Computed values

Crystal	System	Theory	Remark	net per-cycle Rh growth at 200 °C [atoms/nm²]
thermal ALD of Rh on Rh(111) from [RhCl(CO)2]2, then AlH3(N(CH3)3)	doses: 10 Pa for 2 s then 100 Pa for 10 s, with 5 s purges	a mean-field microkinetic model on RPBE//rev-vdW-DF2 (worse than guessing on published processes)	this model missed its lab check; the model has no sink for the precursor's carbon, so any that stays limits growth; some by-products' volatility is assumed; saturation is unsure, as dense layers rebuild the surface; unlimited, CVD-like growth from an endless supply of gas, off the film's composition; the co-reactant alone keeps depositing its own metal	85